Calculated properties

- Pa₂SrO₆ (Immm): r²SCAN volumetric mass density 8.78 g/cm³, cohesive energy (E_coh) 7.34 eV per atom
- Ca₈Ni₁₅SiO₄₀ (Cm): r2SCAN+U volumetric mass density 3.76 g/cm³, formation energy with respect to competing phases 141 meV/atom, total density of states (TDOS) at E_F 0.14 per eV per atom
- CsIr4Al3Ge (P4/nmm): r²SCAN volumetric mass density 10.60 g/cm³, formation energy with respect to competing phases 18 meV/atom, cohesive energy (E_coh) 5.66 eV per atom, total density of states (TDOS) at E_F 0.21 per eV per atom
- NdNa₅O₄ (Immm): r²SCAN volumetric mass density 3.57 g/cm³, formation energy with respect to competing phases 46 meV/atom